DFT results

Compound; Symmetry; System; Functional; Remark; Result
gas-phase bond fission of WOS2 yielding WS2 + O; -; -; r2SCAN-D4//ωB97X-D3(BJ); "not checked against measurements; a ground state's spin is unsure"; bond dissociation energy (BDE) at 0 K 6.64 eV
hexagonal Ti2AlC; P63/mmc; interstitial Mo diffusion; RPBE on r2SCAN geometries; not checked against measurements; "in-plane migration barrier, (001) plane 0.73 eV; formation energy of the highest transition state for Mo migration, referenced to bulk Mo 2.93 eV"
SnO2 (P42/mnm) with W on 3.12% of the Sn sites (8.6×10²⁰ cm⁻³); -; periodic array of neutral dopants, at the undoped r2SCAN lattice, no spin-orbit coupling; LAK on r2SCAN geometries; not checked against measurements; "mean energy of the lowest majority-spin W d level in the conduction band (above the valence band edge) 3.28 eV; bottom of the lowest majority-spin W d level in the conduction band (above the valence band edge) 3.27 eV; top of the lowest majority-spin W d level in the conduction band (above the valence band edge) 3.29 eV; degree of filling of the lowest majority-spin tungsten d impurity level in the conduction band 4.0 %; share on W of the lowest majority-spin W d level in the conduction band 70 %"
cubic dysprosium sesquioxide; -; point defect Ta_Dy, 24d site, 6-fold O coordination, mean distance 2.28 Å; DD-RSH-CAM; -; "highest stable charge q 2 e; minimum stable charge state -1 e"
the gas-phase dissociation SiF2(NMe2)⁻ → SiF2 + NMe2⁻; -; -; ωB97M-V//ωB97X-D3(BJ); not checked against measurements; ΔE_diss(0 K) 3.27 eV
AlMe2Cl adsorbed on bare β-Si3N4(0001); -; associative (non-dissociative) adsorption at 0.67 nm⁻²; r2SCAN+rVV10; "the surface is metastable, as it has a lower form; at best metastable, as a reacted form is lower in r2SCAN+rVV10"; "net QTAIM charge of the adsorbate 0.11 e; vacuum level shift upon adsorption -0.91 eV"
Cu substituting for Al at the (211) twin boundary in θ-CuAl2; -; areal solute density 1.36 atoms/nm²; PBEsol + Landauer transport; "the same calculation in r2SCAN missed its lab check on pure metals' clean boundaries; may include another fault beside the boundary; may not be converged"; "increase in resistance-area product over the clean boundary 0.084 fΩ m²; areal resistance 0.951 fΩ m²; ⟨R⟩, average electron reflection probability 48.4 %; specific Landauer conductance (per unit area) 0.5089 ×10¹⁵ S/m²"
gas-phase dissociative electron attachment e⁻ + SiH2(tBu) → SiH2⁻ + tBu; -; -; B2GP-PLYP-D3(BJ)//ωB97X-D3(BJ); not checked against measurements; thermodynamic threshold energy at 0 K 1.37 eV
rhodium thermal ALD on Rh(111), precursor RhF6, second reactant CH3CH2I, third reactant H2; -; doses: 10 Pa for 2 s then 100 Pa for 10 s then 100 Pa for 10 s, with 5 s purges; a mean-field microkinetic model on r2SCAN+rVV10//rev-vdW-DF2 (worse than guessing on published processes); "this model missed its lab check; saturation is unsure, as dense layers rebuild the surface; the slab's lower magnetic state isn't used; self-limited growth; the outcome rests on a by-product's vapour pressure, which is very unsure"; net growth per cycle (GPC) of Rh at 200 °C 0.46 atoms/nm²
gas-phase reaction Ru(CH2CHCH2)2(cod) → Ru(cod) + CH2CHCH2CH2CHCH2; -; cod: 1,5-cyclooctadiene; r2SCAN+rVV10//PBE0-D3(BJ); not checked against measurements; ΔH_r(T = 298 K) 302.9 kJ mol⁻¹
ZrO2 (polar orthorhombic, No. 29) doped with Al and Ta on 12.5% and 12.5% of the cation sites respectively; -; zero external stress, one special quasi-random Zr24Al4Ta4O64 cell, domain-wall-free switching with interchange of the spacer and polar layers; PBEsol; not checked against measurements; "polarization reversal barrier 29.0 meV per formula unit; total energy change on polarization reversal with the dopant configuration frozen 5.3 meV per formula unit; P_s = ΔP/2 along the c axis 37.8 μC cm⁻²"
gas-phase ion-pair formation e⁻ + MoMeF5 → MoMeF4⁺ + F⁻ + e⁻; -; -; CCSD(T)//ωB97X-D3(BJ); "not checked against measurements; some of this molecule's thresholds have a large triples correction; a ground state's spin is unsure"; thermodynamic threshold energy at 0 K 9.17 eV